First-principles data

With r²SCAN, we obtain for LuNi2Ge2 [I4/mmm, no. 139] a density of states at the Fermi energy of 0.59 per eV per atom. Calculations on NbFe5 [F-43m, no. 216] with r²SCAN yield a density of states at the Fermi energy of 0.60 per eV per atom. With r²SCAN, we obtain for AuTi4S8 [F-43m, no. 216] a density of states at the Fermi energy of 0.50 per eV per atom. With r²SCAN, we obtain for La6Ni3Cu [P21/m] a density of states at the Fermi energy of 0.92 per eV per atom. With r²SCAN, we obtain for Ti3Fe8Al [P3m1, no. 156] a density of states at the Fermi energy of 0.54 per eV per atom. With r²SCAN, we obtain for Ti10FeSb5 [I422] a density of states at the Fermi energy of 0.74 per eV per atom. With r²SCAN, we obtain for ZrFe2BC [Cmcm, no. 63] a density of states at the Fermi energy of 0.36 per eV per atom. With r2SCAN+U, we obtain for CuFe(PO4)2 [P1, no. 1] a density of states at the Fermi energy of 0.14 per eV per atom. With r²SCAN, we obtain for NbFeSn [F-43m, no. 216] a density of states at the Fermi energy of 0.34 per eV per atom. Calculations on CaCuSi2 [Cmcm] with r²SCAN yield a density of states at the Fermi energy of 0.26 per eV per atom. Calculations on HfTaNi6 [P-6m2, no. 187] with r²SCAN yield a density of states at the Fermi energy of 0.40 per eV per atom. With r²SCAN, we obtain for Y4Ir3Ga16 [P4/mmm, no. 123] a density of states at the Fermi energy of 0.14 per eV per atom. Calculations on TaNbGe4 [C2/m, no. 12] with r²SCAN yield a density of states at the Fermi energy of 0.27 per eV per atom. With r²SCAN, we obtain for Sc6MgBi2 [P-62m, no. 189] a density of states at the Fermi energy of 0.82 per eV per atom. Calculations on Ca2Ag4Al5 [Immm, no. 71] with r²SCAN yield a density of states at the Fermi energy of 0.32 per eV per atom. With r²SCAN, we obtain for ScAu3Al7 [R-3c, no. 167] a density of states at the Fermi energy of 0.19 per eV per atom.